Calculated properties

Compound, Space group, Case, Method, Remark, Effective carrier density derived from the magnitude of the averaged Hall coefficient at 295 K [×10²² cm⁻³], Hall mobility μH at 295 K per nanometer of mean free path [cm² V⁻¹ s⁻¹]
calcium rhodium boride Ca3Rh8B6, No. 69, "structure optimized with r2SCAN, axes chosen so that c > b > a", LAK + Boltzmann transport with a constant mean free path, the same calculation in r2SCAN missed its lab check, 1.77, 1.58
beta-Ni3Sb, Fm-3m, r2SCAN structure, PBEsol + Boltzmann transport with a constant mean free path, the same calculation in r2SCAN missed its lab check; the lattice has imaginary phonons at 295 K in one or more functionals, 52.3, 0.176
Y4RuCd, F-43m, r2SCAN structure, PBEsol + Boltzmann transport with a constant mean free path, the same calculation in r2SCAN missed its lab check, 2.58, 0.390
intermetallic CaNiGa2, No. 63, "r²SCAN geometry, a < c < b setting", r2SCAN+SOC + Boltzmann transport with a constant mean free path, the same calculation in r2SCAN missed its lab check, 13.7, 0.357
Sr2Nb5O9, P4/mmm, r2SCAN structure, PBEsol + Boltzmann transport with a constant mean free path, the same calculation in r2SCAN missed its lab check; so anisotropic that a polycrystal's value can lie far from the mean, 1.75, 1.28
barium aluminum germanide Ba3Al2Ge2, No. 71, "structure optimized with r2SCAN, axes chosen so that c > b > a", r2SCAN + Boltzmann transport with a constant mean free path, this method missed its lab check; so anisotropic that a polycrystal's value can lie far from the mean, 1.72, 0.808
intermetallic LuNiAl4, No. 63, "r²SCAN geometry, a < c < b setting", r2SCAN+SOC + Boltzmann transport with a constant mean free path, the same calculation in r2SCAN missed its lab check; so anisotropic that a polycrystal's value can lie far from the mean, 2.80, 1.34
Sr3Al2Si2, Immm, "r2SCAN structure, axes a < b < c", HSE06 + Boltzmann transport with a constant mean free path, the same calculation in r2SCAN missed its lab check; so anisotropic that a polycrystal's value can lie far from the mean, 8.40, 0.171
C14 Laves phase KNa2, -, r2SCAN lattice parameters and atomic positions, r2SCAN + Boltzmann transport with a constant mean free path, "this method missed its lab check; a lower, magnetic state may exist; the bands' parts of the mean Hall coefficient nearly cancel, so unequal scattering could change even its sign", 2.01, 1.35
intermetallic Ca5Pd2, No. 15, "structure optimized with r2SCAN, axes chosen so that a > c > b", PBEsol + Boltzmann transport with a constant mean free path, the same calculation in r2SCAN missed its lab check, 2.26, 0.986
CaPdSn, Pnma, "r2SCAN structure, axes b < a < c", HSE06 + Boltzmann transport with a constant mean free path, the same calculation in r2SCAN missed its lab check, 2.74, 1.11
L12 TaRh3, -, r2SCAN lattice parameters and atomic positions, r2SCAN+SOC + Boltzmann transport with a constant mean free path, the same calculation in r2SCAN missed its lab check, 6.19, 0.996